Simulation summary

r²SCAN+rVV10 run on KBa3InAs2Te2 (P2/m, monoclinic), neutral vacancy on the tellurium sublattice, Te-rich finished: defect formation enthalpy ΔH_f = 4.05 eV
r²SCAN+rVV10 run on SrPb2Bi (P4/mmm, tetragonal) finished: crystallographic density D_x = 9.44 g/cc, energy relative to the most stable decomposition products = 28 meV atom⁻¹, cohesive energy per atom = 3.14 eV atom⁻¹, density of states at the Fermi energy = 0.61 per eV per atom